Simulation summary

Within rev-vdW-DF2, Ti(NMe2)4 (TDMAT) adsorbed on the pristine Ta(110) surface (molecular adsorption, coverage 0.81 nm⁻²) is found to have a shortest adsorbate–surface N–Ta distance of 2.22 Å.